Simulation summary

Formula & System & Theory & Remark & Result \\
\hline
a-In–Ga–Zn–O with cation ratio In:Ga:Zn = 3:2:1 & O atom (bonded to 2 In and 1 Ga; 3.34 Å from the defect) at an O vacancy holding one H (charge +1; as H on metal; the missing O was bonded to 2 In and 1 Ga; nearest metals Ga at 1.8 Å, In at 2.2 Å, In at 2.3 Å, In at 3.6 Å and Ga at 3.7 Å) & r2SCAN meta-GGA & not checked against measurements; a learned potential made the glass; without the cell's charged background, about 0.2 eV higher per unit of positive charge; with the core hole its sign may differ & initial-state O 1s core-level shift (CLS) from the mean O binding energy in the defect-free film -0.80 eV; initial-state O 1s core-level binding energy shift relative to the same atom in the defect-free structure 0.12 eV \\
a-In–Ga–Zn–O with cation ratio In:Ga:Zn = 1:1:2 & O atom (bonded to 2 In and 2 Zn; 2.50 Å from the defect) at an O vacancy holding one H (charge -1; as H on metal; the missing O was bonded to 2 In and 2 Zn; nearest metals Zn at 1.7 Å, Zn at 2.0 Å, In at 2.1 Å, In at 2.1 Å and In at 3.1 Å) & r2SCAN meta-GGA & not checked against measurements; a learned potential made the glass; it may ionize in a larger cell; metals trap two of the electrons, and in HSE06 such forms are almost never as stable as charge +1; without the cell's charged background, about 0.2 eV higher per unit of positive charge; with the core hole its sign may differ & initial-state O 1s core-level shift (CLS) from the mean O binding energy in the defect-free film 0.52 eV; initial-state O 1s core-level binding energy shift relative to the same atom in the defect-free structure 0.03 eV \\
a-In–Ga–Zn–O with cation ratio In:Ga:Zn = 2:1:2 & O atom (bonded to 1 In, 1 Ga and 1 Zn; 3.21 Å from the defect) at an O vacancy (charge 0; the missing O was bonded to 1 In, 1 Ga and 1 Zn; nearest metals Ga at 1.6 Å, In at 1.6 Å, Zn at 2.0 Å, In at 3.3 Å and Zn at 3.4 Å) & r2SCAN meta-GGA & not checked against measurements; a learned potential made the glass; with the core hole its sign may differ & initial-state O 1s core-level shift (CLS) from the mean O binding energy in the defect-free film -0.33 eV; initial-state O 1s core-level binding energy shift relative to the same atom in the defect-free structure -0.12 eV \\
amorphous In-Zn mixed oxide with a molar In-to-Zn ratio of 1:5 & O atom (bonded to 2 In and 2 Zn; 3.66 Å from the defect) at interstitial H (charge -1; as a hydroxyl; nearest metals Zn at 2.3 Å, Zn at 2.3 Å, Zn at 2.6 Å, In at 2.6 Å and In at 2.6 Å) & r2SCAN meta-GGA & not checked against measurements; a learned potential made the glass; metals trap two of the electrons, and in HSE06 such forms are almost never as stable as charge +1; without the cell's charged background, about 0.2 eV higher per unit of positive charge; with the core hole its sign may differ & initial-state O 1s core-level shift (CLS) from the mean O binding energy in the defect-free film -0.24 eV; initial-state O 1s core-level binding energy shift relative to the same atom in the defect-free structure 0.09 eV \\
amorphous Ga-Zn mixed oxide with a molar Ga-to-Zn ratio of 1:5 & O atom (bonded to 2 Ga and 1 Zn; to 2 Ga and 2 Zn without the defect; 2.78 Å from the defect) at an O vacancy (charge +2; the missing O was bonded to 2 Ga and 1 Zn; nearest metals Zn at 2.3 Å, Ga at 2.9 Å, Ga at 2.9 Å, Zn at 3.0 Å and Zn at 3.2 Å) & r2SCAN meta-GGA & not checked against measurements; a learned potential made the glass; includes a lasting rearrangement of the glass; without the cell's charged background, about 0.2 eV higher per unit of positive charge; with the core hole its sign may differ & initial-state O 1s core-level shift (CLS) from the mean O binding energy in the defect-free film 0.52 eV; initial-state O 1s core-level binding energy shift relative to the same atom in the defect-free structure 0.05 eV \\
a-In–Ga–Zn–O with cation ratio In:Ga:Zn = 2:3:1 & O atom (neighbours Ga at 1.82 Å (which has 4 O), In at 2.06 Å (6 O), In at 2.20 Å (4 O); 2.41 Å from the defect) at an O vacancy with one H 2.6 Å away (charge -1; as H on metal; the missing O was bonded to 3 In; the metals nearest to the vacant site are In at 1.5 Å, In at 2.0 Å, In at 2.3 Å, Ga at 3.1 Å and Zn at 3.2 Å) & r2SCAN meta-GGA & not checked against measurements; a learned potential made the glass; metals trap two of the electrons, and in HSE06 such forms are almost never as stable as charge +1; without the cell's charged background, about 0.2 eV higher per unit of positive charge; with the core hole its sign may differ & initial-state O 1s core-level shift (CLS) from the mean O binding energy in the defect-free film -0.66 eV; initial-state O 1s core-level binding energy shift relative to the same atom in the defect-free structure -0.67 eV \\
amorphous In-Ga-Zn oxide (In:Ga:Zn = 3:1:1) & O atom (bonded to 3 In and 1 Zn; 3.63 Å from the defect) at an O vacancy holding one H (charge -1; as H on metal; the missing O was bonded to 2 In and 2 Zn; nearest metals Zn at 1.8 Å, Zn at 1.9 Å, In at 2.1 Å, In at 2.6 Å and Zn at 3.7 Å) & r2SCAN meta-GGA & not checked against measurements; a learned potential made the glass; it may ionize in a larger cell; metals trap two of the electrons, and in HSE06 such forms are almost never as stable as charge +1; without the cell's charged background, about 0.2 eV higher per unit of positive charge; with the core hole its sign may differ & initial-state O 1s core-level shift (CLS) from the mean O binding energy in the defect-free film 0.45 eV; initial-state O 1s core-level binding energy shift relative to the same atom in the defect-free structure 0.07 eV \\
amorphous In-Ga oxide (In:Ga = 1:1) & O atom (neighbours Ga at 1.85 Å (which has 4 O), Ga at 1.88 Å (5 O), In at 2.21 Å (5 O); 3.9 Å from the defect) at an O vacancy (charge +2; the missing O was bonded to 2 In and 1 Ga; nearest metals In at 2.1 Å, In at 2.7 Å, Ga at 3.0 Å, Ga at 3.0 Å and Ga at 3.2 Å) & r2SCAN meta-GGA & not checked against measurements; a learned potential made the glass; includes a lasting rearrangement of the glass; without the cell's charged background, about 0.2 eV higher per unit of positive charge; with the core hole its sign may differ & initial-state O 1s core-level shift (CLS) from the mean O binding energy in the defect-free film -0.15 eV; initial-state O 1s core-level binding energy shift relative to the same atom in the defect-free structure -0.53 eV \\
amorphous In-Ga mixed oxide with a molar In-to-Ga ratio of 2:1 & O atom (neighbours In at 2.04 Å (which has 5 O), In at 2.15 Å (6 O), In at 2.31 Å (6 O)), sample 3, generated by quenching, no defect introduced & r2SCAN meta-GGA & not checked against measurements; a learned potential made the glass & initial-state O 1s core-level shift (CLS) from the mean O binding energy in the defect-free film -0.37 eV \\
amorphous Ga-Zn mixed oxide with a molar Ga-to-Zn ratio of 1:2 & O atom (of a hydroxyl; neighbours Zn at 1.88 Å (which has 4 O), Zn at 1.90 Å (3 O); H at 0.973 Å; 0.97 Å from the defect) at interstitial H (charge -1; as a hydroxyl; nearest metals Zn at 2.4 Å, Zn at 2.4 Å, Ga at 2.5 Å, Zn at 2.9 Å and Zn at 3.1 Å) & r2SCAN meta-GGA & not checked against measurements; a learned potential made the glass; metals trap two of the electrons, and in HSE06 such forms are almost never as stable as charge +1; includes a lasting rearrangement of the glass; without the cell's charged background, about 0.2 eV higher per unit of positive charge; with the core hole its sign may differ & initial-state O 1s core-level shift (CLS) from the mean O binding energy in the defect-free film -0.02 eV; initial-state O 1s core-level binding energy shift relative to the same atom in the defect-free structure 0.08 eV \\
amorphous In-Zn mixed oxide with a molar In-to-Zn ratio of 1:2 & O atom (bonded to 2 In and 2 Zn; 3.29 Å from the defect) at an O vacancy holding one H (charge +1; as H on metal; the missing O was bonded to 2 In and 2 Zn; nearest metals Zn at 1.9 Å, In at 2.1 Å, In at 2.2 Å, Zn at 2.7 Å and Zn at 3.4 Å) & r2SCAN meta-GGA & not checked against measurements; a learned potential made the glass; includes a lasting rearrangement of the glass; without the cell's charged background, about 0.2 eV higher per unit of positive charge; with the core hole its sign may differ & initial-state O 1s core-level shift (CLS) from the mean O binding energy in the defect-free film 0.00 eV; initial-state O 1s core-level binding energy shift relative to the same atom in the defect-free structure 0.00 eV \\
a-In–Ga–Zn–O with cation ratio In:Ga:Zn = 5:1:6 & O atom (bonded to 2 In and 1 Zn; to 3 In and 1 Zn without the defect; 2.87 Å from the defect) at an O vacancy holding two H (charge +2; as one H on metal and a hydroxyl; the missing O was bonded to 1 In and 2 Zn; nearest metals Zn at 1.9 Å, Zn at 2.0 Å, In at 2.2 Å, Zn at 2.7 Å and Zn at 3.1 Å) & r2SCAN meta-GGA & not checked against measurements; a learned potential made the glass; without the cell's charged background, about 0.2 eV higher per unit of positive charge; with the core hole its sign may differ & initial-state O 1s core-level shift (CLS) from the mean O binding energy in the defect-free film -0.06 eV; initial-state O 1s core-level binding energy shift relative to the same atom in the defect-free structure -0.14 eV \\
low-density amorphous structure of InGaZnO$_{4}$ at 5.53 grams per cubic centimetre & O atom (bonded to 1 In, 1 Ga and 2 Zn; 3.28 Å from the defect) at an O vacancy with one H 2.7 Å away (charge -1; as H on metal; the missing O was bonded to 2 In and 1 Zn; the metals nearest to the vacant site are Zn at 1.7 Å, In at 1.7 Å, In at 2.3 Å, Zn at 3.2 Å and In at 3.3 Å) & r2SCAN meta-GGA & not checked against measurements; a learned potential made the glass; metals trap two of the electrons, and in HSE06 such forms are almost never as stable as charge +1; without the cell's charged background, about 0.2 eV higher per unit of positive charge; with the core hole its sign may differ & initial-state O 1s core-level shift (CLS) from the mean O binding energy in the defect-free film 0.45 eV; initial-state O 1s core-level binding energy shift relative to the same atom in the defect-free structure -0.24 eV \\
amorphous In-Ga mixed oxide with a molar In-to-Ga ratio of 1:2 & O atom (bonded to 1 In and 3 Ga; 3.17 Å from the defect) at interstitial H (charge -1; as a hydroxyl; nearest metals Ga at 2.5 Å, In at 2.7 Å, Ga at 2.8 Å, Ga at 3.0 Å and In at 3.1 Å) & r2SCAN meta-GGA & not checked against measurements; a learned potential made the glass; metals trap two of the electrons, and in HSE06 such forms are almost never as stable as charge +1; without the cell's charged background, about 0.2 eV higher per unit of positive charge; with the core hole its sign may differ & initial-state O 1s core-level shift (CLS) from the mean O binding energy in the defect-free film 0.42 eV; initial-state O 1s core-level binding energy shift relative to the same atom in the defect-free structure -0.23 eV \\
amorphous In-Zn mixed oxide with a molar In-to-Zn ratio of 5:1 & O atom (bonded to 4 In; 2.93 Å from the defect) at an O vacancy holding two H (charge 0; as two H on metals; the missing O was bonded to 3 In; nearest metals In at 2.0 Å, In at 2.3 Å, In at 2.5 Å, Zn at 2.9 Å and In at 3.4 Å) & r2SCAN meta-GGA & not checked against measurements; a learned potential made the glass; with the core hole its sign may differ & initial-state O 1s core-level shift (CLS) from the mean O binding energy in the defect-free film -0.11 eV; initial-state O 1s core-level binding energy shift relative to the same atom in the defect-free structure -0.02 eV \\
amorphous In-Zn mixed oxide with a molar In-to-Zn ratio of 2:1 & O atom (bonded to 3 In and 1 Zn; 3.91 Å from the defect) at interstitial H (charge +1; as a hydroxyl; nearest metals Zn at 2.4 Å, Zn at 2.5 Å, In at 2.6 Å, Zn at 2.6 Å and Zn at 3.0 Å) & r2SCAN meta-GGA & not checked against measurements; a learned potential made the glass; without the cell's charged background, about 0.2 eV higher per unit of positive charge; with the core hole its sign may differ & initial-state O 1s core-level shift (CLS) from the mean O binding energy in the defect-free film 0.49 eV; initial-state O 1s core-level binding energy shift relative to the same atom in the defect-free structure 0.04 eV \\
amorphous In-Ga-Zn oxide (In:Ga:Zn = 1:4:1) & O atom (bonded to 2 In and 1 Ga; 3.35 Å from the defect) at an O vacancy with one H 2.0 Å away (charge -1; as H on metal; the missing O was bonded to 1 In and 2 Ga; the metals nearest to the vacant site are Ga at 1.5 Å, In at 1.6 Å, Ga at 2.3 Å, Ga at 3.3 Å and Zn at 3.6 Å) & r2SCAN meta-GGA & not checked against measurements; a learned potential made the glass; metals trap two of the electrons, and in HSE06 such forms are almost never as stable as charge +1; without the cell's charged background, about 0.2 eV higher per unit of positive charge; with the core hole its sign may differ & initial-state O 1s core-level shift (CLS) from the mean O binding energy in the defect-free film -0.25 eV; initial-state O 1s core-level binding energy shift relative to the same atom in the defect-free structure -0.33 eV \\
amorphous Ga-Zn mixed oxide with a molar Ga-to-Zn ratio of 2:1 & O atom (bonded to 3 Ga and 1 Zn; 3.51 Å from the defect) at an O vacancy holding two H (charge 0; as two H on metals; the missing O was bonded to 2 Ga and 1 Zn; nearest metals Ga at 1.7 Å, Zn at 1.8 Å, Ga at 2.1 Å, Ga at 3.0 Å and Ga at 3.3 Å) & r2SCAN meta-GGA & not checked against measurements; a learned potential made the glass; with the core hole its sign may differ & initial-state O 1s core-level shift (CLS) from the mean O binding energy in the defect-free film 0.76 eV; initial-state O 1s core-level binding energy shift relative to the same atom in the defect-free structure -0.44 eV \\
amorphous In-Ga-Zn oxide (In:Ga:Zn = 4:1:1) & O atom (bonded to 4 In; 2.70 Å from the defect) at an O vacancy (charge 0; the missing O was bonded to 4 In; nearest metals In at 1.8 Å, In at 2.1 Å, In at 2.2 Å, In at 2.8 Å and In at 3.5 Å) & r2SCAN meta-GGA & not checked against measurements; a learned potential made the glass; includes a lasting rearrangement of the glass; with the core hole its sign may differ & initial-state O 1s core-level shift (CLS) from the mean O binding energy in the defect-free film 0.14 eV; initial-state O 1s core-level binding energy shift relative to the same atom in the defect-free structure 0.21 eV \\
amorphous In-Ga oxide (In:Ga = 1:5) & O atom (bonded to 3 Ga; 3.38 Å from the defect) at interstitial H (charge -1; as a hydroxyl; nearest metals Ga at 2.3 Å, Ga at 2.5 Å, Ga at 2.6 Å, Ga at 2.7 Å and Ga at 2.7 Å) & r2SCAN meta-GGA & not checked against measurements; a learned potential made the glass; metals trap two of the electrons, and in HSE06 such forms are almost never as stable as charge +1; includes a lasting rearrangement of the glass; without the cell's charged background, about 0.2 eV higher per unit of positive charge; with the core hole its sign may differ & initial-state O 1s core-level shift (CLS) from the mean O binding energy in the defect-free film 0.05 eV; initial-state O 1s core-level binding energy shift relative to the same atom in the defect-free structure -0.17 eV \\
amorphous In-Ga mixed oxide with a molar In-to-Ga ratio of 3:1 & O atom (bonded to 4 In; 3.17 Å from the defect) at an O vacancy with one H 2.6 Å away (charge -1; as H on metal; the missing O was bonded to 3 In; the metals nearest to the vacant site are In at 1.6 Å, In at 2.2 Å, In at 2.5 Å, In at 2.8 Å and Ga at 3.0 Å) & r2SCAN meta-GGA & not checked against measurements; a learned potential made the glass; it may ionize in a larger cell; metals trap two of the electrons, and in HSE06 such forms are almost never as stable as charge +1; without the cell's charged background, about 0.2 eV higher per unit of positive charge; with the core hole its sign may differ & initial-state O 1s core-level shift (CLS) from the mean O binding energy in the defect-free film 0.33 eV; initial-state O 1s core-level binding energy shift relative to the same atom in the defect-free structure 0.27 eV \\
a-In–Ga–Zn–O with cation ratio In:Ga:Zn = 2:1:3 & O atom (neighbours Zn at 1.90 Å (which has 4 O), Zn at 1.97 Å (4 O), Zn at 1.99 Å (4 O), In at 2.17 Å (5 O); 2.78 Å from the defect) at an O vacancy holding one H (charge -1; as H on metal; the missing O was bonded to 1 In, 1 Ga and 1 Zn; nearest metals Zn at 1.7 Å, Ga at 1.7 Å, In at 2.3 Å, In at 2.8 Å and Zn at 3.2 Å) & r2SCAN meta-GGA & not checked against measurements; a learned potential made the glass; it may ionize in a larger cell; metals trap two of the electrons, and in HSE06 such forms are almost never as stable as charge +1; without the cell's charged background, about 0.2 eV higher per unit of positive charge; with the core hole its sign may differ & initial-state O 1s core-level shift (CLS) from the mean O binding energy in the defect-free film -0.38 eV; initial-state O 1s core-level binding energy shift relative to the same atom in the defect-free structure -0.44 eV \\
amorphous In-Zn mixed oxide with a molar In-to-Zn ratio of 1:1 & O atom (bonded to 2 In and 1 Zn; 2.58 Å from the defect) at interstitial H (charge -1; as a hydroxyl; nearest metals Zn at 2.6 Å, Zn at 2.6 Å, In at 2.7 Å, In at 2.7 Å and Zn at 3.0 Å) & r2SCAN meta-GGA & not checked against measurements; a learned potential made the glass; it may ionize in a larger cell; metals trap two of the electrons, and in HSE06 such forms are almost never as stable as charge +1; includes a lasting rearrangement of the glass; without the cell's charged background, about 0.2 eV higher per unit of positive charge; with the core hole its sign may differ & initial-state O 1s core-level shift (CLS) from the mean O binding energy in the defect-free film -0.24 eV; initial-state O 1s core-level binding energy shift relative to the same atom in the defect-free structure 0.06 eV \\
amorphous Ga-Zn mixed oxide with a molar Ga-to-Zn ratio of 5:1 & O atom (bonded to 3 Ga; 2.84 Å from the defect) at an O vacancy holding two H (charge 0; as two H on metals; the missing O was bonded to 2 Ga and 1 Zn; nearest metals Ga at 1.7 Å, Ga at 1.9 Å, Zn at 2.0 Å, Ga at 3.0 Å and Ga at 3.2 Å) & r2SCAN meta-GGA & not checked against measurements; a learned potential made the glass; with the core hole its sign may differ & initial-state O 1s core-level shift (CLS) from the mean O binding energy in the defect-free film 0.10 eV; initial-state O 1s core-level binding energy shift relative to the same atom in the defect-free structure 0.21 eV \\
a-In–Ga–Zn–O with cation ratio In:Ga:Zn = 1:2:1 & O atom (bonded to 2 Ga and 1 Zn; 3.94 Å from the defect) at interstitial H (charge -1; as a hydroxyl; nearest metals Ga at 2.5 Å, In at 2.7 Å, In at 3.0 Å, Ga at 3.1 Å and Zn at 3.1 Å) & r2SCAN meta-GGA & not checked against measurements; a learned potential made the glass; it may ionize in a larger cell; metals trap two of the electrons, and in HSE06 such forms are almost never as stable as charge +1; without the cell's charged background, about 0.2 eV higher per unit of positive charge; with the core hole its sign may differ & initial-state O 1s core-level shift (CLS) from the mean O binding energy in the defect-free film -0.30 eV; initial-state O 1s core-level binding energy shift relative to the same atom in the defect-free structure -0.05 eV \\
amorphous In-Zn oxide (In:Zn = 1:3) & O atom (bonded to 1 In and 3 Zn; 3.51 Å from the defect) at two interstitial H from a split H2 (charge 0; as one H on metal and a hydroxyl; the metals nearest to either H are Zn at 1.6 Å, Zn at 2.3 Å, Zn at 2.4 Å, Zn at 2.4 Å and Zn at 2.6 Å) & r2SCAN meta-GGA & not checked against measurements; a learned potential made the glass; with the core hole its sign may differ & initial-state O 1s core-level shift (CLS) from the mean O binding energy in the defect-free film 0.07 eV; initial-state O 1s core-level binding energy shift relative to the same atom in the defect-free structure -0.03 eV \\
a-In–Ga–Zn–O with cation ratio In:Ga:Zn = 2:1:1 & O atom (bonded to 3 In and 1 Ga; 3.31 Å from the defect) at an O vacancy with one H 2.1 Å away (charge -1; as H on metal; the missing O was bonded to 2 Ga and 1 Zn; the metals nearest to the vacant site are Ga at 1.6 Å, Zn at 1.9 Å, Ga at 1.9 Å, Ga at 2.7 Å and Zn at 3.4 Å) & r2SCAN meta-GGA & not checked against measurements; a learned potential made the glass; it may ionize in a larger cell; metals trap two of the electrons, and in HSE06 such forms are almost never as stable as charge +1; without the cell's charged background, about 0.2 eV higher per unit of positive charge; with the core hole its sign may differ & initial-state O 1s core-level shift (CLS) from the mean O binding energy in the defect-free film 0.41 eV; initial-state O 1s core-level binding energy shift relative to the same atom in the defect-free structure -0.02 eV \\
amorphous form of Ga$_{2}$O$_{3}$ & O atom (neighbours Ga at 1.86 Å (which has 4 O), Ga at 1.88 Å (4 O), Ga at 1.91 Å (4 O); 3.26 Å from the defect) at an O vacancy holding one H (charge +1; as H on metal; the missing O was bonded to 3 Ga; nearest metals Ga at 1.9 Å, Ga at 2.1 Å, Ga at 2.1 Å, Ga at 3.0 Å and Ga at 3.2 Å) & r2SCAN meta-GGA & not checked against measurements; a learned potential made the glass; without the cell's charged background, about 0.2 eV higher per unit of positive charge; with the core hole its sign may differ & initial-state O 1s core-level shift (CLS) from the mean O binding energy in the defect-free film 0.34 eV; initial-state O 1s core-level binding energy shift relative to the same atom in the defect-free structure 0.63 eV \\
a-In–Ga–Zn–O with cation ratio In:Ga:Zn = 1:1:4 & O atom (bonded to 1 Ga and 2 Zn; to 1 Ga and 3 Zn without the defect; 3.80 Å from the defect) at interstitial H (charge -1; as a hydroxyl; nearest metals Zn at 2.5 Å, Zn at 2.5 Å, In at 2.7 Å, Zn at 2.7 Å and Zn at 2.8 Å) & r2SCAN meta-GGA & not checked against measurements; a learned potential made the glass; metals trap two of the electrons, and in HSE06 such forms are almost never as stable as charge +1; includes a lasting rearrangement of the glass; without the cell's charged background, about 0.2 eV higher per unit of positive charge; with the core hole its sign may differ & initial-state O 1s core-level shift (CLS) from the mean O binding energy in the defect-free film -0.47 eV; initial-state O 1s core-level binding energy shift relative to the same atom in the defect-free structure -0.74 eV \\
amorphous form of In$_{2}$O$_{3}$ & O atom (bonded to 3 In; 2.67 Å from the defect) at an O vacancy (charge 0; the missing O was bonded to 4 In; nearest metals In at 1.7 Å, In at 2.2 Å, In at 2.3 Å, In at 2.6 Å and In at 3.8 Å) & r2SCAN meta-GGA & not checked against measurements; a learned potential made the glass; it may ionize in a larger cell; includes a lasting rearrangement of the glass; with the core hole its sign may differ & initial-state O 1s core-level shift (CLS) from the mean O binding energy in the defect-free film 0.03 eV; initial-state O 1s core-level binding energy shift relative to the same atom in the defect-free structure 0.38 eV \\
a-In–Ga–Zn–O with cation ratio In:Ga:Zn = 1:3:2 & O atom (bonded to 1 In, 1 Ga and 2 Zn; 3.49 Å from the defect) at interstitial H (charge -1; as H on metal; nearest metals Zn at 1.8 Å, In at 2.0 Å, Zn at 2.0 Å, Ga at 3.1 Å and Zn at 3.6 Å) & r2SCAN meta-GGA & not checked against measurements; a learned potential made the glass; usually not the lowest form at this charge; includes a lasting rearrangement of the glass; without the cell's charged background, about 0.2 eV higher per unit of positive charge; with the core hole its sign may differ & initial-state O 1s core-level shift (CLS) from the mean O binding energy in the defect-free film 0.18 eV; initial-state O 1s core-level binding energy shift relative to the same atom in the defect-free structure -0.14 eV \\
a-In–Ga–Zn–O with cation ratio In:Ga:Zn = 5:1:3 & O atom (bonded to 1 In, 1 Ga and 2 Zn; 2.69 Å from the defect) at an O vacancy holding one H (charge +1; as H on metal; the missing O was bonded to 2 In and 2 Zn; nearest metals Zn at 1.8 Å, In at 2.2 Å, In at 2.2 Å, Zn at 2.9 Å and Zn at 3.5 Å) & r2SCAN meta-GGA & not checked against measurements; a learned potential made the glass; without the cell's charged background, about 0.2 eV higher per unit of positive charge; with the core hole its sign may differ & initial-state O 1s core-level shift (CLS) from the mean O binding energy in the defect-free film 0.15 eV; initial-state O 1s core-level binding energy shift relative to the same atom in the defect-free structure 0.13 eV \\